First-principles data

## CoAl (Pm-3m), C trapped at a vacancy of Co, C next to 1 Co and 4 Al, including the vacancy's formation, C taken from CH4 with release of H2, removed Co referred to the pure element
r²SCAN+rVV10 on rescaled r²SCAN geometries results
remark: not checked against measurements; run without spin, though r2SCAN would give the crystal moments
energy of solution ΔE_sol (ZPE not included): 5.66 eV
dissolution energy with r2SCAN zero-point correction: 5.08 eV

## isolated slab with 5 metal-atom layers built from bulk P21/c HfO2 in the (-111) orientation, with 1 adsorbed HCl per face in a 44 Å² surface unit cell
LDA on r²SCAN+rVV10 geometries results
remark: not checked against measurements
γ_surf (mean of both faces, relative to the crystal and free HCl at 0 K): 0.6 J/m^2
E − E_ref (ref.: bulk monoclinic P21/c with isolated HCl at 0 K): 152.4 meV per cation
reaction energy per HCl taken up by the bare film (negative if exothermic): -2.273 eV

## HfO2:Nb,N (Pbcn, Nb cation fraction 12.5%, N anion fraction 6.25%), relaxed lattice parameters and positions (zero stress), one Hf28Nb4O60N4 SQS, no configurational averaging
DFT (PBEsol) results
remark: not checked against measurements
energy difference from the polar Pca2_1 phase, E − E(Pca2_1): 58.7 meV per formula unit

## alpha-quartz SiO2 (P3221), Cr on Si's site, net spin 3 μB at charge -1 and 4 μB at charge -2, in a metastable form at charge -2
DD-r²SCAN + one-dimensional multiphonon theory with HSE06 coupling results
remark: other routes probably dominate; the repulsion is overstated; such values missed their lab check badly, and real capture can be far faster
electron-capture cross section of the -1 charge state at 300 K, direct multiphonon process: 2.1e-23 cm²

## β-Si3N4 (P63/m), Au on Si's site, charge 0, spin 1/2, about C1 symmetry, nucleus: Si with 4 N at 1.69 to 1.74 Å, 1.69 Å from the atom with the most spin, the lower in isotropic coupling's size of 2 such
hybrid DFT (HSE06) results
remark: the ground state is unsure; the isotropic part lacks core polarization
eigenvalue of A(²⁹Si) closest to zero: 8.47 MHz
intermediate-magnitude principal value of the ²⁹Si hyperfine tensor: 12.9 MHz
²⁹Si A-tensor eigenvalue of greatest magnitude: 13.4 MHz

## N at the symmetric (10-13)[1-210] tilt GB in Ru (hcp), interstitial, 4.5 solute atoms/nm²
DFT (r2SCAN) results
shortest N-Ru contact: 1.91 Å
net atomic charge of the N solute from Bader analysis: -1.05 e
solute-induced expansion normal to the boundary (relative to the clean boundary): 0.22 Å

## interstitial H near the Si(001)/Si3N4 interface, 0.5 Å into the Si from interface 1, bonded to 1 N at charge +1, bonded to 1 Si at charge -1
hybrid DFT (HSE06) results
remark: one site in one model; a metastable level; the H stays a proton, with its electrons on the stack's own atoms; its depth differs with its charge; this method missed its lab check
(0/-1) charge transition level above the Si VBM: 0.65 eV
depth of the (0/-1) transition level below the Si conduction band edge: 0.48 eV
E_t − E_v (0/-1), a-Si3N4: 2.16 eV
CTL (0/-1) depth below the a-Si3N4 CBM: 2.28 eV

## loss of one Cl atom from adsorbed SiCl2I to the surface, forming SiClI* and Cl*, on Si-terminated TiSi2 (C54) (111)
optB88-vdW//rev-vdW-DF2 results
remark: not checked against measurements
reaction energy with each species adsorbed separately: 0.13 eV